| Formula | System | Method | Remark | Result |
|---|---|---|---|---|
| rutile TiO<sub>2</sub> with 1 Ti replaced by Al and 1 O by Cl in a supercell of 8 formula units | minimum-energy configuration among those examined, no residual stress, sp. gr. Cm | r2SCAN+rVV10 | not checked against measurements | mean Al–X distance (X = bonded atom) 1.909 Å; minimum first-shell bond length R<sub>min</sub> of Al 1.833 Å; Al effective coordination number 5.3; maximum atomic displacement of Al relative to its ideal position 0.20 Å; mean Ti–X distance (X = bonded atom) 1.935 Å; minimum first-shell bond length R<sub>min</sub> of Ti 1.793 Å |
| perovskite SrTiO3 with 4 La for Sr and 4 Al for Ti in 8 formula units | one quasi-random cell, stress-free, space group Cc | r2SCAN+rVV10 | not checked against measurements | mean Al–X distance (X = bonded atom) 1.918 Å; minimum first-shell bond length R<sub>min</sub> of Al 1.901 Å; Al effective coordination number 6; maximum atomic displacement of Al relative to its ideal position 0.01 Å; maximum atomic displacement of O relative to its ideal position 0.33 Å |